Calculated properties

* the reaction SiHF2* → SiF2* + H* on Mo/Si-terminated tetragonal MoSi2(110): rev-vdW-DF2 (remark: not checked against measurements) reaction energy (each species adsorbed separately) 0.03 eV
* amorphous In-Zn oxide (In:Zn = 2:1), O atom (bonded to 4 In at 2.09 to 2.28 Å), defect-free, quenched sample 6: HSE06 on r2SCAN geometries (remark: such values missed their lab check; a learned potential made the glass) quadrupole coupling C_Q of ¹⁷O -2.46 MHz
* gaseous RhH2Cl, name: chlorodihydridorhodium: G0W0@ωB97X-D3(BJ)//ωB97X-D3(BJ) (remark: not checked against measurements; a species has a lower, rearranged form) binding energy of occupied level 7 (counted from the highest, with levels of like energy grouped) 13.2 eV, binding energy of occupied level 8 (counted from the highest, with levels of like energy grouped) 13.2 eV, binding energy of occupied level 9 (counted from the highest, with levels of like energy grouped) 24.0 eV
* monoclinic ZrO2 [P21/c], Cl on O's site next to N on O's site, charge -1, spin 1/2, on the O site with 4 Zr at a mean 2.21 Å and the O site with 3 Zr at a mean 2.09 Å, about C1 symmetry, nucleus: Cl with 3 Zr at 2.42 to 2.63 Å, 2 O at 2.63 to 2.69 Å and 1 N at 2.70 Å, part of the defect, 2.42 Å from the atom with the most spin: DD-PBE0 on HSE06 geometries quadrupole coupling eQVzz/h of ³⁵Cl 10.7 MHz, net spin on the atom (in its Voronoi cell) 0.015 electrons